Calculated properties

Within LDA (VWN), Na2LaYSe4 [P2/m] is found to have a hole conductivity effective mass (directional harmonic mean) of 0.511 m_0.
BaScF5 [P4/mmm] was studied in PBEsol (remark: doubtful), where its hole conductivity effective mass (directional harmonic mean) equals 1.927 m_0.
AsBa4ISe2 [P2/m] was studied in LDA (remark: doubtful: the gap is so narrow that the bands may be inverted), where its hole conductivity effective mass (directional harmonic mean) equals 0.367 m_0.
AlRhSrZr [F-43m] was studied in r2SCAN, where its hole conductivity effective mass (directional harmonic mean) equals 0.298 m_0.
NaIn2GaI4 [P2/m] was studied in PBEsol (remark: doubtful), where its hole conductivity effective mass (directional harmonic mean) equals 0.206 m_0.
Fr2H3Rb [I4/mmm] was studied in r2SCAN, where its hole conductivity effective mass (directional harmonic mean) equals 0.704 m_0.
Within LDA, Al2AsCuS2 [I-4m2] is found to have a hole conductivity effective mass (directional harmonic mean) of 0.436 m_0, a Hill-averaged shear modulus G_H of 36.52 GPa, an E_VRH of 96.22 GPa, an elastic tensor component C11 of 152.8 GPa and an elastic tensor component C12 of 42.92 GPa.
CCa2I2N2 [C2/m] was studied in PBEsol (remark: doubtful), where its hole conductivity effective mass (directional harmonic mean) equals 0.793 m_0.
AlBa2O5Sc [Imma] was studied in LDA (remark: doubtful), where its hole conductivity effective mass (directional harmonic mean) equals 0.873 m_0.
rock-salt NaBr [Fm-3m] (-2% uniaxial strain along [110]) was studied in PBEsol, where its hole conductivity effective mass (directional harmonic mean) equals 0.981 m_0, its energy relative to the unstrained structure equals 1.160 meV atom⁻¹ and its uniaxial stress (tension positive) equals -0.561 GPa.
At4Cs3Fr [Im-3m] was studied in r2SCAN, where its hole conductivity effective mass (directional harmonic mean) equals 0.877 m_0, its highest zone-center phonon frequency of the computed cell equals 54.73 cm^-1 and its ΔE_mix vs. Pm-3m FrAt and Pm-3m CsAt equals 0.859 meV atom⁻¹.
Within PBEsol+U, MgS2Te4Zn5 [Cm] (remark: doubtful) is found to have a hole conductivity effective mass (directional harmonic mean) of 0.515 m_0.
Cd2O6SbY [R3] was studied in r2SCAN, where its hole conductivity effective mass (directional harmonic mean) equals 2.934 m_0.
Pb5SSe2Te2 [I4mm] was studied in r2SCAN, where its hole conductivity effective mass (directional harmonic mean) equals 0.228 m_0.
Cd2InN4P [Pmn21] was studied in r2SCAN+D4, where its hole conductivity effective mass (directional harmonic mean) equals 1.089 m_0.
LiO6ScSn2 [R3] was studied in PBEsol (remark: doubtful), where its hole conductivity effective mass (directional harmonic mean) equals 3.527 m_0.
BeAg2Br4 [I-42m] was studied in PBEsol, where its hole conductivity effective mass (directional harmonic mean) equals 0.844 m_0, its Hill-averaged shear modulus G_H equals 4.89 GPa, its E_VRH equals 13.42 GPa, its elastic tensor component C11 equals 20.84 GPa, its elastic tensor component C12 equals 12.73 GPa and its elastic tensor component C13 equals 18.54 GPa.
lutetium tantalate (LuTaO4) [I41/a] was studied in mTASK, where its hole conductivity effective mass (directional harmonic mean) equals 2.138 m_0.
Within r2SCAN, As4Ba4HgZn3 [P1] (remark: doubtful) is found to have a hole conductivity effective mass (directional harmonic mean) of 0.860 m_0.
Within r2SCAN, BaMgSe2 [R3m] is found to have a hole conductivity effective mass (directional harmonic mean) of 0.393 m_0.
In5P2As3 [I-4m2] was studied in r2SCAN+D4, where its hole conductivity effective mass (directional harmonic mean) equals 0.092 m_0.
BiOS2Sc [Ima2] was studied in vdW-DF3-opt1, where its hole conductivity effective mass (directional harmonic mean) equals 1.428 m_0.
CdCsNaTe2 [I-4m2] was studied in PBEsol, where its hole conductivity effective mass (directional harmonic mean) equals 0.338 m_0, its Hill-averaged shear modulus G_H equals 10.33 GPa, its E_VRH equals 26.06 GPa, its elastic tensor component C11 equals 38.36 GPa and its elastic tensor component C12 equals 10.31 GPa.
Within LDA, Cu2HfS4Zn [I-42m] (remark: doubtful) is found to have a hole conductivity effective mass (directional harmonic mean) of 1.784 m_0.